DFT results

Task: estimate the RPBE//rev-vdW-DF2 result for BH2N(CH3)2* dissociation to BHN(CH3)2* + H* at the (110) surface of molybdenum (remark: not checked against measurements).
Answer: reaction energy at infinite separation of the adsorbed species -0.06 eV

Q: What does rev-vdW-DF2//r2SCAN+rVV10 give for the reaction EtSH → C2H5S* + H* (by C-H scission; EtSH = ethanethiol) on bare ruthenium(0001) (1.01 nm² surface unit cell) (remark: not checked against measurements)?
A: The reaction energy before product desorption, relative to the separated reactants, with the surface annealed is -1.90 eV.